DFT results

When the (Ga_As–N_As) defect complex in ZB gallium arsenide (charge 0, Cs symmetry) is calculated with PBEsol at r2SCAN's lattice (remark: the ground state's spin is unsure; another spin is lower in r2SCAN), the mean bond length d_N–Ga from the defect N to its 4 nearest Ga atoms (64-atom host supercell, 1×1×1 k-mesh) is 2.064 angstrom.